r²SCAN+rVV10 on rev-vdW-DF2 geometries run on bare β-Ga2O3(010), ordered monolayer of the amine C18H39N (R-NH2 → RNH2*, R = octadecyl) (remark: not checked against measurements; the uncoated surface has a lower, rebuilt form; a small difference, which magnifies errors; at one density or more, includes a rearrangement of the surface) finished: differential reaction energy per molecule from 1.46 to 2.91 molecules/nm² (negative = favorable) = -2.9 eV, differential reaction energy per molecule from 2.91 to 4.37 molecules/nm² (negative = favorable) = -3.0 eV
r2SCAN run on amorphous indium zinc oxide with an atomic In:Zn ratio of 1:5, O atom (bonded to 2 In and 2 Zn; 3.19 Å from the defect) at an O vacancy (charge +2; the missing O was bonded to 2 In and 2 Zn; nearest metals Zn at 2.3 Å, Zn at 2.4 Å, In at 2.4 Å, In at 2.7 Å and Zn at 2.9 Å) (remark: such values missed their lab check; a learned potential made the glass; the sign means little, as η is near 1) finished: ¹⁷O quadrupole coupling constant (C_Q) = 2.12 MHz, quadrupole asymmetry parameter η = 0.96
transition-state theory on RPBE with r²SCAN+rVV10's prefactor run on isolated Zr adatom at the B-type step (triangular microfacet) on Al(111) (remark: the same calculation in r2SCAN+rVV10 missed its lab check on barriers; the adatom is metastable, as it's lower once it enters or rearranges the surface; the prefactor is assumed, and may be tenfold off; only a scale, as the barrier is under 3 kT) finished: exchange rate per path for step descent at 25 °C = 1.5e+12 s⁻¹, exchange rate per path for step descent at 100 °C = 1.6e+12 s⁻¹, exchange rate per path for step descent at 250 °C = 1.7e+12 s⁻¹, exchange rate per path for step descent at 400 °C = 1.8e+12 s⁻¹
PBEsol + non-self-consistent spin-orbit coupling on rescaled r²SCAN geometries run on tantalum carbide (TaC) (Fm-3m, #225), freestanding 0.64 nm thick membrane with (111) surface orientation, made, 5 atomic layers, both faces Ta-terminated, 300 K, current along [1-21] (remark: not checked against measurements) finished: ballistic conductance per unit width at E − E_F = -0.2 eV = 9.07 G₀/nm, ballistic conductance per unit width at E − E_F = -0.1 eV = 9.56 G₀/nm, ballistic conductance per unit width at E − E_F = +0.1 eV = 6.36 G₀/nm, ballistic conductance per unit width at E − E_F = +0.2 eV = 5.96 G₀/nm
r²SCAN with half a core hole run on amorphous indium zinc oxide with an atomic In:Zn ratio of 2:1, O atom (of a hydroxyl; neighbours In at 2.19 Å (which has 6 O), In at 2.22 Å (6 O), In at 2.25 Å (6 O); H at 1.012 Å; 1.01 Å from the defect) at interstitial H (charge +1; as a hydroxyl; nearest metals In at 2.6 Å, In at 2.7 Å, In at 2.8 Å, In at 2.9 Å and In at 3.0 Å), 1 eV broadening, energy scale calibrated to ZnO's measured peak (remark: such values missed their lab check; a learned potential made the glass) finished: O K-edge absorption onset at a cross section of 0.25 Mb = 533.19 eV, centre of gravity of the oxygen K-edge X-ray absorption spectrum over 528–548 eV = 540.19 eV, O K-edge XAS peak position (1st of 2 peaks) = 535.3 eV, photon energy of O K-edge absorption peak 2 of 2 = 541.9 eV
HSE06 ΔSCF on r²SCAN+rVV10 geometries run on Cu2O(111) (clean surface), surface Cu atom (bonded to H and 2 O; 0.6 Å below the adsorbate-free surface's top heavy atom) beside reacted SiH4 (split into SiH3 (on Cu and O) and H (on Cu)), coverage 0.81 per nm² (remark: its lab check passed, but had no case like this; another termination may be more stable; the surface is metastable, as it has a lower form; includes a rearrangement of the slab; other products may be lower; less sure for a transition metal in a compound) finished: Cu 2p3/2 binding energy shift relative to the substrate peak = 0.15 eV
ωB97M-V/SMD//B3LYP-D4 with no outer waters run on aqueous [Fe(C6H5N3)2(H2O)4]³⁺, octahedral, sextet, ligand bound by 2 ring N, protonated at ring N ×2; ligand, in any protonation state: benzotriazole finished: HOMO energy level (E_HOMO) = -9.524 eV, orbital energy of the possibly diffuse LUMO = -2.731 eV, gas-to-solution transfer energy (continuum solvent model) = -1550.3 kJ mol⁻¹, dipole moment relative to the centre of mass = 19.52 D
HSE06 run on ordered Hf0.5Zr0.5O2 (Pc, #7), N_{O}-Ta_{Hf} pair, an ordered alloy, in its lowest form at each charge (remark: not checked against measurements) finished: V_rel (q = -2, E_F = VBM) = 5.0 Å³, relaxation volume of the defect with charge -2, electron chemical potential at the CBM = 1.5 Å³, strain derivative of the defect formation energy, dE_f/dε, for biaxial tension in the (001) plane, q = -2, E_F at the VBM = -64 meV/%, first derivative of the defect formation energy with respect to tensile strain, [100] uniaxial stress, q = -2, Fermi level pinned at the top of the valence band = 19 meV/%